At the rev-vdW-DF2 level, atomic Ru adsorbed on Ru/Si-terminated CsCl-type RuSi(110) precovered with 4.1 F per nm² (0.97 nm² cell) (remark: the surface itself rearranges) shows a shortest Ru–Si bond length between adsorbate and surface of 2.27 angstrom and a shortest Ru-Ru bond length at the adsorbate/surface interface of 2.46 angstrom.